Computed values

We ran B2GP-PLYP-D3(BJ)//ωB97X-D3(BJ) on the electron-induced loss of a singly charged fluorine cation from gas-phase BF3(OH2) leaving neutral BF2(OH2) and 2 free electrons (remark: not checked against measurements) and found that its 0 K thermochemical threshold energy is 24.70 eV.

When the H adatom on free-standing monolayer SnS (puckered) is calculated with DFT-HSE06 (remark: not checked against measurements), the zero-charge defect formation energy, H2 gas reservoir is 1.41 eV.